1. NdBO₃(101) (Pnma)/PbSe(100) (Fm3̄m) heterojunction: r2SCAN+rVV10 with HSE06 band edges (remark: 4f levels left out; this method missed its lab check) conduction band step from PbSe to NdBO₃ 3.19 eV
2. PbTe(100) (Fm3̄m)/SiC₂N₄(100) (Pn3̄m) heterojunction: r2SCAN+rVV10 with HSE06 band edges (remark: this method missed its lab check) conduction band step from SiC₂N₄ to PbTe -3.12 eV
3. Ga₂O₃(0001) (R3̄c)/Bi₂GeTe₄(0001) (R3̄m) heterojunction: r2SCAN+rVV10 with HSE06 band edges (remark: this method missed its lab check) conduction band step from Bi₂GeTe₄ to Ga₂O₃ 2.33 eV
4. Sr₂SnS₄(100) (Ama2)/PbSe(110) (Fm3̄m) heterojunction: r2SCAN+rVV10 with HSE06 band edges (remark: this method missed its lab check) conduction band step from PbSe to Sr₂SnS₄ 1.54 eV
5. InGaP₂(001) (P4̄m2) [zincblende (100)]/MgGeP₂(001) (I4̄2d) heterojunction: r2SCAN+rVV10 (remark: not checked against measurements) conduction band step from MgGeP₂ to InGaP₂ -0.02 eV
6. PbSe(100) (Fm3̄m)/NaH(100) (Fm3̄m) heterojunction: r2SCAN+rVV10 with HSE06 band edges (remark: this method missed its lab check) conduction band step from NaH to PbSe -3.58 eV
7. HfO₂(101) (P4₂/nmc)/Bi₂Te₂S(0001) (R3̄m) heterojunction: r2SCAN+rVV10 with HSE06 band edges (remark: this method missed its lab check) conduction band step from Bi₂Te₂S to HfO₂ 3.55 eV
8. Ge(110) (Fd3̄m)/Si(110) (Fd3̄m) heterojunction, lattice match 3: hybrid DFT (HSE06) (remark: this method missed its lab check) conduction band step from Si to Ge 0.34 eV [experimental value: the interface of Si with Ge: conduction band offset 0.15 eV (Si's edge is the higher, 298 K, n-n heterojunction, Ge grown on cleaved Si, current-voltage)]
9. BN(0001) (P6₃/mmc)/GeSb₂Te₄(0001) (R3̄m) heterojunction: r2SCAN+rVV10 with HSE06 band edges (remark: this method missed its lab check) conduction band step from GeSb₂Te₄ to BN 3.35 eV
10. Ga₂Te₅(100) (I4/m)/Bi₂O₂S(021) (Pnnm) heterojunction: r2SCAN+rVV10 with HSE06 band edges conduction band step from Bi₂O₂S to Ga₂Te₅ -0.36 eV
11. CrGeTe₃(0001) (R3̄)/Cs₂PtCl₆(111) (Fm3̄m) heterojunction: r2SCAN+rVV10 with HSE06 band edges (remark: this method missed its lab check) conduction band step from Cs₂PtCl₆ to CrGeTe₃ -0.28 eV
12. B₄C(010) (Cm)/PbSe(100) (Fm3̄m) heterojunction: r2SCAN+rVV10 with HSE06 band edges (remark: this method missed its lab check) conduction band step from PbSe to B₄C 2.27 eV